Calculated properties

We ran HSE06 hybrid DFT on the (10-10) surface of Pt3GeBi5 [P31m] (22.7 Å film) and found that its DOS near EF (about ±0.2 eV) is 0.349 states/eV per atom.
When the (10-10) surface of NbW2 [P-3m1] (3.9 Å film) is calculated with r2SCAN meta-GGA, the DOS near EF (about ±0.2 eV) is 1.027 states/eV per atom.
We ran OFR2 on the (0001) AuNi2Sb2Sn2 surface [R-3m, #166] (film 8.8 angstroms in thickness) and found that its DOS near EF (about ±0.2 eV) is 0.649 states/eV per atom.
We ran DFT (PBEsol) on a film, in (101) orientation, of Al4Rh5Zr (with a thickness of about 9 Å, orientation given in the ordered crystal's own axes) and found that its DOS near EF (about ±0.2 eV) is 0.426 states/eV per atom.